Calculated properties

compound, symmetry, system, theory, result
Ru (ruthenium), P6₃/mmc, "Cu_Ru-B_i pair, 1.94 Å pair in a 96-site cell, 2 host atoms common to both first shells, B–Ru coordination number 5", DFT (r2SCAN), excess relaxation volume of the pair over the two separated defects combined -0.6 Å3; largest displacement among the host lattice atoms 0.12 angstrom; Bader charge on Cu 0.11 e; shortest copper-ruthenium distance 2.52 angstrom; off-center displacement of Cu 0.19 angstrom; Bader charge on B -0.06 e
Mo, Im-3m, "Ti-B pair (Ti on Mo's site and interstitial B), 108-site supercell, 1.98 Å apart, sharing 4 host neighbours, B beside 5 Mo", DFT (r2SCAN), excess relaxation volume of the pair over the two separated defects combined -0.8 Å3; largest displacement among the host lattice atoms 0.41 angstrom; Bader charge on Ti 1.19 e; shortest titanium-molybdenum distance 2.60 angstrom; off-center displacement of Ti 0.41 angstrom; Bader charge on B -1.12 e